DFT results

reaction Ir(MeCp)(cod)* → Ir(cyclo[C(CH2)CHCHCHCH])(cod)* + H* on Ir(111) precovered with 1.2 (MeCp) per nm², 1.61 nm² cell, cod: 1,5-cyclooctadiene; RPBE//rev-vdW-DF2 (remark: any barrier to entering the layer is left out); apparent activation energy relative to the gas-phase reactant: 1.60 eV
MoOCl4* dissociation to MoCl4* + O* on C2H5/Mo(110) with 3.6 C2H5 species/nm², 1.12 nm² cell; r2SCAN+rVV10//rev-vdW-DF2 (remark: the same calculation in rev-vdW-DF2 missed its lab check on clean surfaces' barriers; the barrier may be too high, as the path starts above the reactants' lowest state; the layer rearranges into a higher form than its reference, and a lower one may exist); apparent activation energy relative to the gas-phase reactant: -5.80 eV; coverage-induced shift of the transition-state energy from its clean-surface value, both relative to the gas phase: 0.81 eV